otherwise clean Si(001)-2×1, reaction SiH2Cl* → SiH2* + Cl* (decomposition of an adsorbed fragment; the group's Cl moves to a surface Si atom that is two bonds from its site, and its Si atom bonds to a surface Si atom that is bonded to its site) at neighbouring atoms of two dimers in one row (Si-SiH2Cl and Si-Cl), 2.36 nm² cell
functional: r²SCAN+rVV10
remark: its electronic state is in doubt
d(Cl–Si) at the TS (bond formed): 2.27 Å
transition-state interatomic distance of the Si–Si bond made in the reaction: 3.04 Å
TS bond length of the Si–Cl bond that is cleaved: 2.42 Å
minimum possible magnitude of the imaginary frequency at the saddle point: 135 cm^-1